## PtTiS₂Te₂ (space group P2/m, No. 10)
rSCAN results
N(E) within ~0.2 eV of EF: 0.266 states/eV per atom

## hexagonal ε-niobium(III) nitride
HSE results
N(E) within ~0.2 eV of EF: 0.457 states/eV per atom

## NiCoZr₂Si₂ (space group C2/m, No. 12), +1.5% axial strain in the [100] direction
r²SCAN results
N(E) within ~0.2 eV of EF: 0.552 states/eV per atom
strain energy: 2.949 meV per atom
uniaxial stress (tension positive): 4.142 GPa

## TaAsS (space group P4/nmm, No. 129)
HSE results
N(E) within ~0.2 eV of EF: 0.457 states/eV per atom

## PbCu₂BeTe₄ (space group I4̄, No. 82)
WC results
N(E) within ~0.2 eV of EF: 0.296 states/eV per atom

## Al₂LiB₆ (space group P6/mmm, No. 191)
WC results
N(E) within ~0.2 eV of EF: 0.169 states/eV per atom

## Mg5RhCu (space group P4/mmm), on the lattice of Mg5RhAg
TM results
N(E) within ~0.2 eV of EF: 0.434 states/eV per atom

## VNiSi (space group P63/mmc)
GGA-PBEsol results
N(E) within ~0.2 eV of EF: 0.945 states/eV per atom
modulus of rigidity (Hill average): 96.30 GPa
Hill Young's modulus EH: 252.0 GPa
energy relative to the Pnma phase: 85.19 meV per atom
Poisson's ratio (Hill): 0.309
speed of sound (longitudinal, polycrystalline): 7.310 km s⁻¹

## Al₃Rh₂Fe (space group P4/mmm, No. 123), shear strain of +5.4% between the [100] and [001] directions
OFR2 results
N(E) within ~0.2 eV of EF: 0.435 states/eV per atom
strain energy: 15.15 meV per atom
tangential stress: 7.152 GPa

## NbSn2Se6 (space group C2/m), at 1 GPa
r2SCAN+D3(BJ) results
N(E) within ~0.2 eV of EF: 0.202 states/eV per atom

## PtRh₆Mg (space group C2/m, No. 12)
OFR2 results
remark: doubtful: the average over energy may be far from the value at the Fermi level itself, and can even change the other way
N(E) within ~0.2 eV of EF: 1.165 states/eV per atom

## Co₂Ta₃ (space group I4/mmm, No. 139)
vdW-DF3-opt1 results
N(E) within ~0.2 eV of EF: 1.143 states/eV per atom